Computed values

crystal & system & method & remark & high-frequency dielectric constant perpendicular to the c axis & out-of-plane optical dielectric constant (parallel to c) \\
\hline
wurtzite GaN with Be on 4.17% of the cation sites and Sn on 4.17% of the cation sites & stress-free, one quasi-random Ga44Be2Sn2N48 cell & LDA & the same calculation in r2SCAN+rVV10 missed its lab check & 5.74 & 5.93 \\
wurtzite AlN with B on 25% of the cation sites, with the dopants filling adjacent basal planes in turn & stress-free, Al36B12N48 cell & r2SCAN+rVV10 & this method missed its lab check & 4.26 & 4.35 \\